crystal, space group, case, functional, remark, result
B2 cobalt aluminide, No. 221, "substitutional Au on the Al site (Au_Al), 1/16 substitution", DFT-HSE06, -, average DOS within approximately ±0.4 eV of the Fermi level 0.159 states/eV per atom
monoclinic Fr4SbAs5, No. 8, -, DFT-HSE06, -, electron band mass 0.46 m_e
tetragonal Ba4SrZn5, No. 123, "(110) surface plane, thickness t = 11.2 Å", DFT (LDA), -, average DOS within approximately ±0.2 eV of the Fermi level 0.736 states/eV per atom
TiTa5, P21/m, -, EAM (force field), -, average volume per atom 18 Å³ per atom
monoclinic La2Ir2Ni, No. 12, "substitutional Co on the Ir site (Co_Ir), 1/12 substitution", DFT-HSE06, doubtful: it includes the strain energy of another functional's geometry, energy of substitution 2.1 eV
hexagonal Sc2Fe3Al, No. 194, -, DFT-PBEsol, without LO-TO splitting, highest Γ-point phonon frequency 381 cm⁻¹
monoclinic InGaPSb, No. 8, "substitutional Pb on the In site (Pb_In) (next to 1 P and 3 Sb), 1/9 substitution", DFT (LDA), doubtful: it includes the strain energy of another functional's geometry, energy of substitution 1.2 eV
ScNi4Zn, F-43m, "neutral Zn-on-Ni antisite, 24-atom cell", AM05, -, average DOS within approximately ±0.4 eV of the Fermi level 0.709 states/eV per atom
hexagonal Pd6Sb2P, No. 189, "(10-10) surface plane, thickness t = 6.0 Å", PET-MAD-S 1.6 (machine-learned potential), -, surface formation energy 1.0 J m-2
BeTlCl3, C2/m, "(001) surface, 10.5 Å film", DFT-HSE06, -, ionisation energy 7.7 eV
tetragonal La4YSe5, No. 139, "substitutional P on the Se site (P_Se) (next to 6 La), 1/25 substitution", DFT-r2SCAN, -, average DOS within approximately ±0.4 eV of the Fermi level 0.558 states/eV per atom
hexagonal Ti4InN2S, No. 187, "substitutional Cd on the In site (Cd_In), 1/4 substitution", DFT-HSE06, -, average DOS within approximately ±0.4 eV of the Fermi level 0.369 states/eV per atom
Ir3PtCu4, C2/m, -, DFT-PBEsol, -, average DOS within approximately ±0.4 eV of the Fermi level 1.101 states/eV per atom; G_VRH 83.54 GPa; VRH-averaged elastic modulus E 226.0 GPa; νH 0.353
orthorhombic tungsten diarsenide (WAs2), No. 36, -, DFT-r2SCAN, -, average volume per atom 17 Å³ per atom
monoclinic AgBi2Se3Cl, No. 11, "(010) surface plane, thickness t = 4.1 Å", DFT-r2SCAN, doubtful: it includes the strain energy of another functional's geometry, surface formation energy 0.2 J m-2
monoclinic LaY5As6, No. 12, "(010) surface plane, thickness t = 12.3 Å", r²SCAN+SOC, -, average DOS within approximately ±0.2 eV of the Fermi level 0.164 states/eV per atom